ωB97X-D3(BJ) run on gaseous ReBr5, name: rhenium pentabromide finished: minimum center–ligand bond length r(Re–Br) = 2.342 Å, longest Re–Br distance from the central atom to a ligand = 2.432 Å, minimum bond angle θ(Br–Re–Br) = 90 degrees, largest ∠Br–Re–Br = 180 degrees